trigonal TiHf2C3 in P-3m1, No. 164, -1.5% (0001) biaxial strain
functional: PBE
lattice strain perpendicular to the (0001) planes: 0.806 %

tetragonal ordered AlP0.5As0.5 in P-4m2, No. 115, uniaxial [110] strain of -1%
functional: PBEsol
strain energy: 0.534 meV atom⁻¹
tension-positive uniaxial stress: -0.751 GPa

CdHg2S3 in P3m1
functional: Stillinger-Weber (force field)
G_VRH: 29.36 GPa
E_VRH: 76.70 GPa
c11: 108.4 GPa
c12: 45.93 GPa
c13: 43.10 GPa
c33: 112.8 GPa

tetragonal Cu3Ru3Sc2C2 in P-4m2, No. 115
functional: PBE
lowest zone-centre optic mode frequency (negative when imaginary): 37.56 cm^-1